Calculated properties

| Compound | Symmetry | Case | Method | Remark | Result |
|---|---|---|---|---|---|
| TlO$_{3}$Cl | R3m | neutral Tl monovacancy, 35-atom cell | r2SCAN | doubtful | net μ$_{spin}$ per cell 0.387 μB; maximum local spin moment 0.020 μB |
| scheelite ZrGeO$_{4}$ | - | substitutional Ni on the Zr site, 1 in 4 | AM05 | doubtful: it includes the strain energy of another functional's geometry | substitution energy 11.44 eV |